When the neutral V_Si defect (site 6 of 6) in ordered Sn0.25Si0.75 in No. 156 (32-atom cell) is calculated with PBEsol, the density of states within about 0.4 eV of the Fermi energy is 0.211 states/eV per atom.

When the neutral In_Al defect (site 4 of 9) in ordered In0.1Al0.9Sb in No. 1 (40-atom cell) is calculated with r2SCAN, the average displacement of first-nearest-neighbor atoms away from the defect site is 0.110 Å and the largest displacement of a host atom is 0.138 Å.